PBEsol+D3(BJ) run on wurtzite InSb, +3% shear strain between [0001] and [1-100] finished: strain energy = 1.452 meV per atom, tangential stress = 0.472 GPa
OFR2 run on Li2RbCsTe2 (P4mm) finished: hole effective mass m_h* harmonically averaged over directions = 0.774 m_0